First-principles data

| Formula | Space group | Case | measured | Functional | Remark | Result |
|---|---|---|---|---|---|---|
| CsAgCl2 | P4/nmm | (100) surface, 12.4 Å film | - | r2SCAN+D4 | doubtful: it includes the strain energy of another functional's geometry | specific surface energy 0.3 J m-2 |
| NdTeCl(0 0 1) surface | P4/nmm, no. 129 | 8.0 Å film | - | GGA-PBEsol | - | total magnetic moment per atom 1.0 μB/atom |
| ScHfP2(10-10) surface | R-3m, no. 166 | 4.2 Å film | - | r²SCAN | - | specific surface energy 1.5 J m-2 |
| Mg2CdHg4Te7 | Cm | neutral Te interstitial, 42-atom cell, from the pure elements | - | HSE | doubtful: it includes the strain energy of another functional's geometry | formation energy E_f 1.4 eV |
| V7Co(1 0 0) surface | I4/mmm, no. 139 | 8.2 Å film | - | MACE-MPA-0 (machine-learned potential) | - | specific surface energy 2.4 J m-2 |
| U2SbN2 | I4/mmm, no. 139 | - | - | HISS | - | total magnetic moment per atom 0.6 μB/atom |
| La3Cu4Zn7 | C2/m, no. 12 | - | - | HSE | - | average DOS within approximately ±0.4 eV of the Fermi level 0.451 states/eV per atom |
| Ti4CrN5 | R-3m | neutral Cr vacancy, 40-atom cell | - | HSE | - | total spin magnetic moment of the cell 7.213 μ_B; largest on-site spin moment 2.369 μ_B |
| ordered ZnS0.25Se0.5Te0.25 | Amm2, no. 38 | neutral interstitial Zn, 32-atom cell | - | r²SCAN | - | calculated widest DOS gap near the Fermi level E_F 0.899 eV; calculated energy gap between occupied and unoccupied states 0.899 eV |
| Sn4Ge3 | P1, no. 1 | neutral Ge vacancy (site 1 of 6), 28-atom cell | - | HISS | doubtful: a label or description may not fit the structure that was computed | average DOS within approximately ±0.4 eV of the Fermi level 0.185 states/eV per atom |
| Ga2AlAs3(10-10) surface | P31m, no. 157 | 12.0 Å film | - | HSE | - | specific surface energy 0.7 J m-2 |
| FeCo4 | I4/m, no. 87 | - | - | GGA-PBEsol | - | lattice parameter a 6.239 angstrom; unit-cell edge length c 2.758 angstrom; mass per unit volume 9.021 g/cc; mean NN distance 2.380 angstrom; shortest interatomic distance d_min 2.380 angstrom |
| Ru7Co3 | P-6m2, no. 187 | - | - | MACE-MPA-0 (machine-learned potential) | - | Voigt–Reuss–Hill shear modulus 166.2 GPa; E_VRH 416.1 GPa; elastic stiffness constant C11 542.2 GPa; elastic stiffness constant C12 168.3 GPa; elastic stiffness constant C13 149.6 GPa; elastic stiffness constant C33 500.4 GPa |
| iron distannide (FeSn2) | Fmmm, no. 69 | - | FeSn2 (tetragonal, I4/mcm): ordered moment 1.6 μB (for Fe, neutron diffraction) | r²SCAN | - | average DOS within approximately ±0.4 eV of the Fermi level 0.366 states/eV per atom; largest on-site spin moment 2.275 μ_B |
| YPd2Si | Pnma, no. 62 | - | - | HSE | doubtful: it includes the strain energy of another functional's geometry | E_f -1.2 eV/atom |
| Ag2V3S6Te | P-62m | (10-10) surface, 9.4 Å film | - | LDA | - | work function Φ 4.9 eV |
| ScRh6Ga5 | Cmmm | - | - | HSE | - | calculated band gap 0.0 eV |
| tungsten digermanide (WGe2) | I4/mmm, no. 139 | - | - | GGA-PBEsol | - | average volume per atom 15 A^3/atom |
| MgCd4HgS6 | Cm | neutral Hg-on-Cd antisite (site 1 of 4), 36-atom cell | - | HSE | - | average nearest-neighbor outward relaxation at the defect site 0.015 angstrom; maximum change in position of a host atom 0.016 angstrom |
| CrPt(1 0 1) surface | P4/mmm, no. 123 | 8.7 Å film | - | GGA-PBEsol | not the ground state; doubtful | slab thickness between the outermost nuclei 6.515 angstrom |
| AuInSn | F-43m | (110) surface, 9.3 Å film | - | LDA | - | specific surface energy 0.8 J m-2 |
| Hf2Ni2BiSb | C2/m, no. 12 | - | - | vdW-DF | doubtful: the average over energy may be far from the value at the Fermi level itself, and can even change the other way | average DOS within approximately ±0.4 eV of the Fermi level 0.594 states/eV per atom |
| Hf3N(11-20) surface | P6_322, no. 182 | 13.8 Å film | - | r²SCAN | - | calculated band gap 0.0 eV |
| TiMoSeTe3 | C2/m, no. 12 | - | - | r2SCAN+rVV10 | - | lattice parameter a 26.82 angstrom; b 3.560 angstrom; unit-cell edge length c 6.249 angstrom; mass per unit volume 6.761 g/cc; mean NN distance 2.631 angstrom; β (conventional cell) 94.30 degrees |
| yttrium selenide fluoride (YSeF) | P4/nmm, no. 129 | neutral Se vacancy, 24-atom cell, from the pure elements | - | GGA-PBEsol | - | formation energy E_f 3.9 eV |
| NiAsS | Pca21 | (100) surface, 11.2 Å film | - | MS1 | - | work function Φ 5.0 eV |
| CuHgSeBr | Pmma, no. 51 | substitutional Cd impurity at the Hg site (site 2 of 2), 1 in 8 | - | HSE | - | calculated widest DOS gap near the Fermi level E_F 1.642 eV; calculated energy gap between occupied and unoccupied states 1.642 eV |
| RbCaCl3 | I4/mcm | (100) surface, 14.7 Å film | - | GGA-PBEsol | - | IP 7.1 eV |
| ZrRuPdGa(1 0 0) surface | I-4m2, no. 119 | 6.3 Å film | - | GGA-PBEsol | - | calculated band gap 0.0 eV |
| La2CoGe2 | C2/m, no. 12 | neutral La vacancy (8-fold site), 30-atom cell, from the pure elements | - | SevenNet-0 (machine-learned potential) | - | formation energy E_f 2.5 eV |
| gamma-titanium monoaluminide | P4/mmm, no. 123 | substitutional Fe impurity at the Al site, 25% Fe | - | r2SCAN+SOC | doubtful: the run may have ended in a false, metastable or unconverged electronic or spin state | average DOS within approximately ±0.4 eV of the Fermi level 0.932 states/eV per atom; total spin magnetic moment of the cell 3.493 μ_B; largest on-site spin moment 2.649 μ_B; magnitude of the largest atomic orbital magnetic moment 0.046 μ_B |
| Hf3Ta4NbC8 | Cm | neutral Ta vacancy (site 4 of 4), 48-atom cell | - | r²SCAN | - | average nearest-neighbor outward relaxation at the defect site 0.045 angstrom; maximum change in position of a host atom 0.084 angstrom |